{"formula": "clean TiN(100) surface", "case": "reaction MoOF4 → MoOF3* + F* at a full inhibitor layer of aniline (bound by aniline → C6H6N* + ½ H2; 4.5 per nm²), surface cell area 1.78 nm², p = 10 Pa", "xc": "transition-state theory on rev-vdW-DF2//r²SCAN+rVV10", "remark": "not checked against measurements; from a constrained structure, not a true saddle; the inhibitors move aside, over an unknown barrier; the top may be a constrained point on the way into the layer; with estimated vibrations", "log10 of the reactive sticking probability at 400 °C": -10.4}
{"formula": "bare W(110)", "case": "reaction Mo(C6H6)2 → C12H11Mo* + H* (by C-H scission), 1.13 nm² cell, gas at 10 Pa", "xc": "transition-state theory on optB88-vdW//r²SCAN+rVV10", "remark": "r2SCAN+rVV10 missed its lab check on sticking probabilities; a structure isn't fully relaxed; crowded by its periodic images", "log10 of the reactive sticking probability at 250 °C": 0.0}